1. Mg3In4Sn2 in C2/c: r2SCAN plasma frequency 5.86 eV, rms Fermi velocity 9.00 ×10⁵ m/s, resistivity times mean free path 13.8 ×10⁻¹⁶ Ω m², lowest plasma frequency 5.44 eV, highest plasma frequency 6.32 eV, resistivity times mean free path along best axis 12.2 ×10⁻¹⁶ Ω m²